alpha-Al<sub>2</sub>O<sub>3</sub>, Zn<sub>Al</sub>-Zn<sub>Al</sub> associate, charge 0, spin 1, about Ci symmetry, nucleus: O with 3 Al at 1.85 to 1.93 Å and 1 Zn at 2.10 Å, 2.51 Å from the atom with the most spin, mean of 2 alike
functional: r2SCAN on HSE06 geometries
remark: HSE06, which gave the structure, may spread the hole too far; in a test radical the isotropic part was over 25% off the all-electron value
¹⁷O isotropic hyperfine coupling constant: -8.66 MHz
axial component of the ¹⁷O hyperfine tensor, (A∥ − A<sub>iso</sub>)/2: -5.56 MHz

monoclinic ZrO2 in P21/c, Hf on Zr's site next to Mg on Zr's site, charge -1, spin 1/2, about C1 symmetry, nucleus: O with 1 Mg at 2.18 Å, 1 Zr at 2.20 Å and 1 Hf at 2.23 Å, with the most spin
functional: HSE06
remark: this charge is never the stable one
¹⁷O isotropic hyperfine coupling constant: -44.3 MHz
axial component of the ¹⁷O hyperfine tensor, (A∥ − A<sub>iso</sub>)/2: -128 MHz
e²qQ/h for ¹⁷O: -15.2 MHz
EFG asymmetry (V<sub>xx</sub> − V<sub>yy</sub>)/V<sub>zz</sub>: 0.07
net unpaired spin inside the atomic Voronoi polyhedron: 0.877 electrons
net s-electron spin within the atom's projector augmented-wave sphere: 0.012 electrons

beta-Ga<sub>2</sub>O<sub>3</sub>, Hg<sub>Ga</sub>, charge 0, spin 1/2, on the Ga site with 6 O at a mean 2.00 Å, about C1 symmetry, nucleus: O with 2 Ga at 1.84 to 1.95 Å and 1 Hg at 2.14 Å, 2.14 Å from the atom with the most spin
functional: PBEsol on HSE06 geometries
¹⁷O isotropic hyperfine coupling constant: -28.2 MHz
axial component of the ¹⁷O hyperfine tensor, (A∥ − A<sub>iso</sub>)/2: -30.8 MHz
e²qQ/h for ¹⁷O: 6.33 MHz
net unpaired spin inside the atomic Voronoi polyhedron: 0.193 electrons

low quartz (SiO<sub>2</sub>), Hf<sub>Si</sub>-Mg<sub>Si</sub> associate, charge -1, spin 1/2, about C1 symmetry, nucleus: O with 1 Si at 1.58 Å and 1 Mg at 1.88 Å, 2.41 Å from the atom with the most spin
functional: HSE06
remark: HSE06, which gave the structure, may spread the hole too far
¹⁷O isotropic hyperfine coupling constant: -42.8 MHz
axial component of the ¹⁷O hyperfine tensor, (A∥ − A<sub>iso</sub>)/2: -30.3 MHz
e²qQ/h for ¹⁷O: 2.46 MHz
EFG asymmetry (V<sub>xx</sub> − V<sub>yy</sub>)/V<sub>zz</sub>: 0.65
net unpaired spin inside the atomic Voronoi polyhedron: 0.178 electrons
net s-electron spin within the atom's projector augmented-wave sphere: 0.006 electrons